rock-salt LaTe, ε_biax = -4.5% in the (111) plane by MACE-MPA-0 (machine-learned potential) → softest optical mode frequency at q = 0 (negative if unstable) 134.5 cm^-1